{"compound": "La3NbO7(011) slab", "space_group": "C222_1, orthorhombic", "system": "terminated by O over O and O, from the bulk band edges", "method": "HSE06 hybrid DFT", "valence band maximum below the vacuum level [eV]": 6.68}
{"compound": "Tl5Se2I(101) slab", "space_group": "I4/mcm, tetragonal", "system": "terminated by half a plane of Tl over Se, from the bulk band edges", "method": "HSE06 hybrid DFT", "valence band maximum below the vacuum level [eV]": 4.14}
{"compound": "mercury(II) iodide nitrate(013) slab", "space_group": "Pnma, orthorhombic", "system": "terminated by half a plane of I over half a plane of O, half a plane of O, half a plane of N, half a plane of O, half a plane of Hg, half a plane of Hg, half a plane of O, half a plane of N, half a plane of O, half a plane of O, half a plane of I and I, from the bulk band edges", "method": "r2SCAN+rVV10", "valence band maximum below the vacuum level [eV]": 7.23}
{"compound": "cubic strontium hafnate(110) slab", "system": "terminated by half a plane of O over SrHfO, from the bulk band edges", "method": "r2SCAN meta-GGA", "valence band maximum below the vacuum level [eV]": 6.33}
{"compound": "Ag2Al2TeS3(001) slab", "space_group": "C2, monoclinic", "system": "terminated by Ag over Te, from the bulk band edges", "method": "HSE06 hybrid DFT", "valence band maximum below the vacuum level [eV]": 6.20}
{"compound": "CaMgB14(010) slab", "space_group": "Imma, orthorhombic", "system": "terminated by half a plane of CaMg over B, from the bulk band edges", "method": "HSE06 hybrid DFT", "valence band maximum below the vacuum level [eV]": 4.23}
{"compound": "lithium hexafluorotitanate(101) slab", "space_group": "P4_2/mnm, tetragonal", "system": "terminated by LiF over F, from the bulk band edges", "method": "r2SCAN meta-GGA", "valence band maximum below the vacuum level [eV]": 9.32}
{"compound": "Co2V2O5(SeO3)2(001) slab", "space_group": "P2_1/m, monoclinic", "system": "terminated by 2 O over Se, from the bulk band edges", "method": "HSE06 hybrid DFT", "valence band maximum below the vacuum level [eV]": 6.55}
{"compound": "ordered Ba0.8Ca0.2S(10-14) slab", "space_group": "R-3m, rhombohedral", "system": "terminated by S over Ba, S and Ba, from the bulk band edges", "method": "r2SCAN+rVV10", "valence band maximum below the vacuum level [eV]": 5.38}
{"compound": "MoTe2", "space_group": "P-6m2", "system": "(0001) surface, ending in Te over Mo, Te, Te, Mo, Te and Te, from the bulk band edges", "method": "r2SCAN+rVV10", "valence band maximum below the vacuum level [eV]": 4.97, "measured": "MoTe2 (P63/mmc): ionisation energy = 4.9 eV ((0001) face, photoemission)"}
{"compound": "BaCaMgF6(10-11) slab", "space_group": "P-31c, trigonal", "system": "terminated by F over F and Ca, from the bulk band edges", "method": "r2SCAN meta-GGA", "valence band maximum below the vacuum level [eV]": 8.24}
{"compound": "half-Heusler HfRhSb(110) slab", "system": "terminated by HfRhSb over HfRhSb, from the bulk band edges", "method": "r2SCAN meta-GGA", "valence band maximum below the vacuum level [eV]": 4.26}
{"compound": "Mg2Ga2Se3S2(0001) slab", "space_group": "P-3m1, trigonal", "system": "terminated by Se over Ga, from the bulk band edges", "method": "HSE06 hybrid DFT", "valence band maximum below the vacuum level [eV]": 5.34}
{"compound": "La3ZnAlS7(11-20) slab", "space_group": "P6_3, hexagonal", "system": "terminated by La over S, from the bulk band edges", "method": "r2SCAN meta-GGA", "valence band maximum below the vacuum level [eV]": 4.49}
{"compound": "orthorhombic MgGeN2", "space_group": "Pna21", "system": "(100) surface, ending in N over MgGeN, from the bulk band edges", "method": "r2SCAN meta-GGA", "valence band maximum below the vacuum level [eV]": 5.82}
{"compound": "ZnB3O4(OH)3(100) slab", "space_group": "P2_1/c, monoclinic", "system": "terminated by O over BH, from the bulk band edges", "method": "r2SCAN meta-GGA", "valence band maximum below the vacuum level [eV]": 7.98}
{"compound": "MgB2S4O16(11-1) slab", "space_group": "C2/c, monoclinic", "system": "terminated by O over O, O, S and MgO, from the bulk band edges", "method": "r2SCAN meta-GGA", "valence band maximum below the vacuum level [eV]": 9.93}
{"compound": "AgGaTeS", "space_group": "I212121", "system": "(011) surface, ending in Ag over Te, from the bulk band edges", "method": "HSE06 hybrid DFT", "valence band maximum below the vacuum level [eV]": 5.62}
{"compound": "Ba2NdBiO6(100) slab", "space_group": "C2/m, monoclinic", "system": "terminated by 2 O over NdBi, from the bulk band edges", "method": "r2SCAN meta-GGA", "remark": "4f levels left out", "valence band maximum below the vacuum level [eV]": 5.44}
{"compound": "Sr2DyCu2GaO7", "space_group": "Ima2", "system": "(411) surface, ending in O over O (out of Cu2O5) and Sr, from the bulk band edges", "method": "r2SCAN meta-GGA", "remark": "4f levels left out", "valence band maximum below the vacuum level [eV]": 4.53}
{"compound": "Ca2MgAl2Si3O12(010) slab", "space_group": "P-1, triclinic", "system": "terminated by 2 O over MgAlO2, from the bulk band edges", "method": "r2SCAN meta-GGA", "valence band maximum below the vacuum level [eV]": 7.66}
{"compound": "NbBO4", "space_group": "I41/amd", "system": "(110) surface, ending in 2 O over NbB, from the bulk band edges", "method": "HSE06 hybrid DFT", "valence band maximum below the vacuum level [eV]": 9.19}
{"compound": "AgCoF5(110) slab", "space_group": "C2/c, monoclinic", "system": "terminated by half a plane of F over F and F, from the bulk band edges", "method": "r2SCAN+U", "valence band maximum below the vacuum level [eV]": 9.43}
{"compound": "mullite-type Bi2Ga2Al2O9(010) slab", "system": "terminated by Bi (out of BiGa) over 2 O, Ga (out of BiGa) and O, from the bulk band edges", "method": "HSE06 hybrid DFT", "valence band maximum below the vacuum level [eV]": 6.71}
{"compound": "perovskite ferrous titanate(110) slab", "system": "terminated by Fe over O and O, from the bulk band edges", "method": "r2SCAN+U", "valence band maximum below the vacuum level [eV]": 5.69}
{"compound": "CdAlSbTe(11-20) slab", "space_group": "R3m, rhombohedral", "system": "terminated by CdAlSbTe over CdAlSbTe, from the bulk band edges", "method": "HSE06 hybrid DFT", "valence band maximum below the vacuum level [eV]": 5.37}
{"compound": "zinc sulphate(110) slab", "space_group": "Pnma, orthorhombic", "system": "terminated by O over O and O, from the bulk band edges", "method": "r2SCAN meta-GGA", "valence band maximum below the vacuum level [eV]": 7.98}
{"compound": "KAsOF4(100) slab", "space_group": "P2_1/c, monoclinic", "system": "terminated by K over F, from the bulk band edges", "method": "HSE06 hybrid DFT", "valence band maximum below the vacuum level [eV]": 8.83}
{"compound": "ZnBe2Te3(33-1) slab", "space_group": "Cc, monoclinic", "system": "terminated by ZnBe2Te3 over ZnBe2Te3, from the bulk band edges", "method": "r2SCAN meta-GGA", "valence band maximum below the vacuum level [eV]": 5.40}
{"compound": "YAsTe(102) slab", "space_group": "Pnma, orthorhombic", "system": "terminated by half a plane of As over As, from the bulk band edges", "method": "r2SCAN+rVV10", "valence band maximum below the vacuum level [eV]": 5.10}
{"compound": "KSrPS4(100) slab", "space_group": "Pnma, orthorhombic", "system": "terminated by K over S, from the bulk band edges", "method": "HSE06 hybrid DFT", "valence band maximum below the vacuum level [eV]": 5.05}
{"compound": "theta-Al2O3", "space_group": "C2/m", "system": "(001) surface, ending in O over Al, from the bulk band edges", "method": "r2SCAN meta-GGA", "valence band maximum below the vacuum level [eV]": 8.37}